Calculated properties

Compound  Case  Method  Remark  Equilibrium charge state with EF = E_VBM of GaAs [e]  Stable defect charge state at EF = EC of GaAs [e]
Ga_As near the Al₂O₃/As-terminated GaAs(001) interface  3.4 Å into the GaAs from interface 2, the lower As-terminated (001) face of GaAs against Al2O3, at a site bonded to 4 Ga  TASK  one site in one model; shallow levels aren't counted  0.00  -2